ωB97X-D3(BJ) run on reaction intermediate of Al(CH₃)₂Cl + BH₃ → AlH(CH₃)₂ + BH₂Cl (ligand exchange, gas phase), singlet state, after bond formation but before bond cleavage finished: B–Cl distance (bond formed in the reaction) = 1.99 Å, Mayer bond order (MBO) of the B–Cl bond created during the reaction = 0.67
ωB97X-D3(BJ) run on transition state for the gas-phase silylation reaction BCl₃ + Si₂Cl₆ → BCl₂SiCl₃ + SiCl₄, singlet pathway finished: B···Cl separation in the bond undergoing cleavage = 1.83 Å, Mayer bond order of the scissile boron–chlorine bond = 1.05, scissile Si–Si bond length = 2.76 Å, Si-Si Mayer bond order (breaking bond) = 0.42, distance between the B and Si atoms of the bond being made = 2.37 Å, Mayer bond order (MBO) of the B–Si bond being formed = 0.45
ωB97X-D3(BJ) run on transition state for the gas-phase ligand-exchange reaction VOCl₃ + BH₃ → VH(O)Cl₂ + BH₂Cl, step 1 of 2 on the singlet surface finished: B–Cl distance (bond formed in the reaction) = 1.99 Å, Mayer bond order (MBO) of the B–Cl bond created during the reaction = 0.63
ωB97X-D3(BJ) run on complex of RuHCl(CO)₃ with BH₂Cl formed when RuCl₂(CO)₃ and BH₃ exchange ligands in the gas phase, total electron spin 0 finished: B–Cl distance (bond formed in the reaction) = 1.95 Å, Mayer bond order (MBO) of the B–Cl bond created during the reaction = 0.75
ωB97X-D3(BJ) run on exchange reaction BF₃(g) + AlCl₃(g) → BClF₂(g) + AlCl₂F(g) finished: B-Cl bond length in the first product (bond formed by the reaction) = 1.74 Å, MBO(B–Cl) for the new bond in the first product = 1.30, Hirshfeld charge of B in the first product = 0.34 e, length of the newly formed Al–F bond in the second product = 1.64 Å, Al–F Mayer bond order in the second product (new bond) = 1.15, Hirshfeld charge on Al in the second product = 0.64 e
ωB97X-D3(BJ) run on gaseous BCl2I⁺, doublet, cation of: dichloroiodoborane finished: distance from central B to ligand Cl = 1.689 Å, B–I interatomic distance = 2.218 Å, θ(Cl–B–Cl) = 132 degrees, Cl-B-I bond angle = 114 degrees
ωB97X-D3(BJ) run on reaction of BCl₃ with Si₂H₆ to form BCl₂SiH₃ and SiH₃Cl in the gas phase finished: internuclear separation of the reacting B–Cl bond in the first reactant = 1.74 Å, Mayer bond order of the first reactant's reacting boron–chlorine bond = 1.33, atomic charge of B in the first reactant from Hirshfeld population analysis = 0.16 e, bond length r(Si–Si) for the reacting bond of reactant 2 = 2.33 Å, order of the reacting silicon-silicon bond in the second reactant from Mayer analysis = 0.95, Si Hirshfeld charge (reaction site, second reactant) = 0.2 e
ωB97X-D3(BJ) run on gaseous BCl2(NEt2), name: dichloro(diethylamino)borane finished: distance from central B to ligand Cl = 1.772 Å, B–N interatomic distance = 1.386 Å, θ(Cl–B–Cl) = 117 degrees, Cl-B-N bond angle = 122 degrees
ωB97X-D3(BJ) run on gaseous BCl2(OH2), name: aquadichloroboron finished: distance from central B to ligand Cl = 1.797 Å, B–O interatomic distance = 1.646 Å, θ(Cl–B–Cl) = 118 degrees, minimum bond angle θ(Cl–B–O) = 104 degrees, largest Cl–B–O bond angle = 105 degrees
ωB97X-D3(BJ) run on reaction intermediate of WCl₆ + BH₃ → WHCl₅ + BH₂Cl (ligand exchange, gas phase), singlet state, after bond formation but before bond cleavage finished: B–Cl distance (bond formed in the reaction) = 1.85 Å, Mayer bond order (MBO) of the B–Cl bond created during the reaction = 0.89
ωB97X-D3(BJ) run on abstraction reaction BCl₃ + SiH₃ → BCl₂ + SiH₃Cl in the gas phase finished: internuclear separation of the reacting B–Cl bond in the first reactant = 1.74 Å, Mayer bond order of the first reactant's reacting boron–chlorine bond = 1.33, atomic charge of B in the first reactant from Hirshfeld population analysis = 0.16 e